Compound, Symmetry, System, Functional, Remark, Base-10 logarithm of the number of vacancies per host atom needed to bind half of the fluorine atoms at 100 °C, Base-10 logarithm of the number of vacancies per host atom needed to bind half of the fluorine atoms at 400 °C, Base-10 logarithm of the number of vacancies per host atom needed to bind half of the fluorine atoms at 800 °C
TiSi (titanium monosilicide), Pnma, F at a vacancy trap on the Si sublattice, RPBE on rescaled r2SCAN geometries, not checked against measurements, -45.8, -25.7, -16.4
TiAl (titanium monoaluminide), P4/mmm, F at a vacancy trap on the Al sublattice, r2SCAN, "not checked against measurements; run without spin, though r2SCAN would give the crystal moments", -27.6, -15.5, -9.9
TaSi2 (tantalum disilicide), P6_222, F at a vacancy trap on the Ta sublattice, r2SCAN, not checked against measurements, -33.2, -18.8, -12.1
ZrN (zirconium mononitride), Fm-3m, F at a vacancy trap on the Zr sublattice, PBEsol on rescaled r2SCAN geometries, not checked against measurements, -21.7, -12.5, -8.3
NiSi (nickel monosilicide), Pnma, F at a vacancy trap on the Ni sublattice, r2SCAN, not checked against measurements, -25.5, -14.2, -9.0
Ni (nickel), Fm-3m, "bound vacancy–fluorine pair, FM", PBEsol on rescaled RPBE geometries, not checked against measurements, -39.8, -23.0, -15.2
PtAl2 (platinum dialuminide), Fm-3m, F at a vacancy trap on the Pt sublattice, r2SCAN+rVV10 on rescaled r2SCAN geometries, "not checked against measurements; a lower, broken-up form of the interstitial isn't counted", -32.7, -18.3, -11.7
CuAl2 (copper dialuminide), I4/mcm, F at a vacancy trap on the Al sublattice, PBEsol on rescaled r2SCAN geometries, not checked against measurements, -9.3, -5.5, -3.7
AuAl2 (purple gold), Fm-3m, F at a vacancy trap on the Al sublattice, r2SCAN, "not checked against measurements; it has a very soft mode at the vacancy, so its vibrations are rough", -11.5, -6.4, -4.1
Ta (tantalum metal), Im-3m, bound vacancy–fluorine pair, RPBE on rescaled r2SCAN geometries, not checked against measurements, -26.9, -15.1, -9.6
TiAlN2, I41/amd, F trapped at a vacancy of Al, r2SCAN, "not checked against measurements; the lone vacancy reconstructs, with one Ti atom moved from its own site to a site of Al", -18.3, -10.2, -6.4
OsAl, Pm-3m, F trapped at a vacancy of Os, r2SCAN, not checked against measurements, -44.6, -25.2, -16.2
TaN (tantalum mononitride), P-6m2, F at a vacancy trap on the Ta sublattice, PBEsol on rescaled r2SCAN geometries, not checked against measurements, -48.9, -27.5, -17.6
NbAl3, I4/mmm, F trapped at a vacancy of Nb, RPBE on rescaled r2SCAN geometries, not checked against measurements, -33.3, -18.9, -12.3
IrO2 (iridium dioxide), P4_2/mnm, F at a vacancy trap on the O sublattice, RPBE on rescaled r2SCAN geometries, not checked against measurements, -68.2, -37.8, -23.8
Ir, Fm-3m, F trapped at a vacancy, PBEsol on rescaled r2SCAN geometries, not checked against measurements, -61.3, -34.7, -22.4
RuSi, Pm-3m, F trapped at a vacancy of Ru, RPBE on rescaled r2SCAN geometries, not checked against measurements, -38.7, -22.1, -14.4